DFT results

According to DFT-r2SCAN, an O atom (bonded to 2 In and 1 Zn; 3.47 Å from the defect) at an O vacancy (charge 0; the missing O was bonded to 3 In and 1 Ga; nearest metals In at 1.5 Å, Ga at 1.8 Å, In at 2.6 Å, In at 2.7 Å and Ga at 3.2 Å) in amorphous InGaZnO4 of low density (5.53 g/cm³) (remark: not checked against measurements; a learned potential made the glass; includes a lasting rearrangement of the glass; with the core hole its sign may differ) has a ΔEB(O 1s, initial state) with respect to the pristine-film O average of -0.27 eV and an initial-state oxygen 1s core-electron binding energy minus that of the same atom without the defect of 0.10 eV.

At the DFT-r2SCAN level, an O atom (bonded to 2 In and 1 Zn; to 3 In and 1 Zn without the defect; 2.45 Å from the defect) at interstitial H (charge -1; as H on metal; nearest metals Zn at 1.7 Å, In at 1.7 Å, Zn at 2.5 Å, In at 3.1 Å and In at 3.3 Å) in amorphous In-Ga-Zn-O (In:Ga:Zn = 5:1:3) (remark: not checked against measurements; a learned potential made the glass; usually not the lowest form at this charge; without the cell's charged background, about 0.2 eV higher per unit of positive charge; with the core hole its sign may differ) shows a ΔEB(O 1s, initial state) with respect to the pristine-film O average of -0.57 eV and an initial-state oxygen 1s core-electron binding energy minus that of the same atom without the defect of -0.62 eV.

According to DFT-r2SCAN, an O atom (bonded to 1 In, 1 Ga and 2 Zn; 2.94 Å from the defect) at an O vacancy holding one H (charge -1; as H on metal; the missing O was bonded to 1 In, 1 Ga and 1 Zn; nearest metals Ga at 1.8 Å, Zn at 2.0 Å, In at 2.5 Å, Zn at 3.0 Å and Zn at 3.3 Å) in amorphous In-Ga-Zn-O (In:Ga:Zn = 2:1:2) (remark: not checked against measurements; a learned potential made the glass; it may ionize in a larger cell; metals trap two of the electrons, and in HSE06 such forms are almost never as stable as charge +1; includes a lasting rearrangement of the glass; without the cell's charged background, about 0.2 eV higher per unit of positive charge; with the core hole its sign may differ) has a ΔEB(O 1s, initial state) with respect to the pristine-film O average of 1.01 eV and an initial-state oxygen 1s core-electron binding energy minus that of the same atom without the defect of 0.17 eV.

According to DFT-r2SCAN, an O atom (bonded to 1 In, 1 Ga and 1 Zn; 3.86 Å from the defect) at an O vacancy holding one H (charge +1; as H on metal; the missing O was bonded to 1 In, 1 Ga and 1 Zn; nearest metals Ga at 1.6 Å, In at 2.1 Å, Zn at 2.4 Å, Zn at 3.2 Å and Zn at 3.3 Å) in amorphous In-Ga-Zn-O (In:Ga:Zn = 1:1:2) (remark: not checked against measurements; a learned potential made the glass; without the cell's charged background, about 0.2 eV higher per unit of positive charge; with the core hole its sign may differ) has a ΔEB(O 1s, initial state) with respect to the pristine-film O average of -0.09 eV and an initial-state oxygen 1s core-electron binding energy minus that of the same atom without the defect of 0.07 eV.